Simulation summary

ZnIn3AsSe4 (space group P1, triclinic), P1-ordered, unlike-pair fraction 39% / PBEsol / energy relative to the P1 order with 50% unlike pairs 9.596 meV/atom
BaAu2SiS3Se (space group P1, triclinic), P1-ordered, unlike-pair fraction 40% / r2SCAN / energy relative to the P1 order with 50% unlike pairs -0.947 meV/atom
FrCs3H4O4 (space group P1, triclinic), P1-ordered, unlike-pair fraction 45% / PET-MAD-S 1.6 (machine-learned potential) / energy relative to the P1 order with 50% unlike pairs 1.928 meV/atom